First-principles data

monoclinic Rb2LaDySe4 (space group P2/m) was studied in r²SCAN+rVV10, where its electron effective mass along b equals 0.55 mₑ, its electron effective mass at 2° from the a axis equals 0.56 mₑ and its effective electron mass at 2° to the ab-plane normal equals 0.77 mₑ.
Within r²SCAN+rVV10, monoclinic Li2Pb3NpSe6 (space group C2/m) is found to have an electron effective mass in a direction tilted 8 degrees from the c axis of 3.9 mₑ, an electron effective mass along b of 5.5 mₑ and a mn* at 8° to the bc-plane normal of 12 mₑ.
monoclinic KAgSc2Br8 (space group P2/m) was studied in r²SCAN+rVV10, where its electron effective mass along b equals 0.78 mₑ.
trigonal NiGaTeO6 (space group P-31c) was studied in r²SCAN+U, where its ab-plane effective electron mass equals 6.2 mₑ and its me* along c equals 8.0 mₑ.
Within r²SCAN+rVV10, trigonal CsLaFeZr6Cl18 (space group P-31c) is found to have a me* along c of 2.8 mₑ.
rhombohedral MgMnO2 (space group R-3m) was studied in r²SCAN+U, where its ab-plane effective electron mass equals 0.36 mₑ and its me* along c equals 0.34 mₑ.
rhombohedral KTbO2 (space group R-3m) was studied in r2SCAN meta-GGA, where its ab-plane effective electron mass equals 0.68 mₑ and its me* along c equals 0.67 mₑ.
trigonal Na14Zn2S9 (space group P-3) was studied in r2SCAN meta-GGA, where its ab-plane effective electron mass equals 0.31 mₑ and its me* along c equals 0.32 mₑ.
Within r2SCAN meta-GGA, orthorhombic Rb3(O2)2F (space group Immm) is found to have an electron effective mass along the a axis of 3.2 mₑ, an electron effective mass along b of 9.7 mₑ and a me* along c of 49 mₑ.
Within r²SCAN+U+rVV10, monoclinic NaMn5Br12 (space group C2/m) is found to have an electron effective mass along b of 24 mₑ and an effective electron mass at 3° to the [101] direction of 32 mₑ.
triclinic C14H18N4O2 (space group P-1) was studied in r²SCAN+rVV10, where its effective electron mass at 10° to the [110] direction equals 8.8 mₑ and its electron effective mass at 13° from the a axis equals 35 mₑ.
rhombohedral bismuth iodide was studied in r²SCAN+rVV10, where its ab-plane effective electron mass equals 0.62 mₑ and its me* along c equals 2.6 mₑ.
triclinic C4H4B2N20 (space group P-1) was studied in r²SCAN+rVV10, where its electron effective mass along b equals 3.4 mₑ and its electron effective mass at 5° from the a axis equals 8.1 mₑ.
CsCdRuBr6 (space group C2) was studied in r²SCAN+rVV10, where its me* along c equals 7.0 mₑ and its electron effective mass perpendicular to the bc plane equals 44 mₑ.
Within r²SCAN+rVV10, triclinic C13H21Cl2FN2Pd (space group P-1) is found to have a mn* at 5° to the bc-plane normal of 4.4 mₑ, an electron effective mass in a direction tilted 15 degrees from the c axis of 8.7 mₑ and a me* at 2° from b of 23 mₑ.
Within r2SCAN meta-GGA, monoclinic SrCa3Cu2O6 (space group Cm) is found to have an electron effective mass along b of 0.88 mₑ and an electron effective mass at 4° from the a axis of 3.8 mₑ.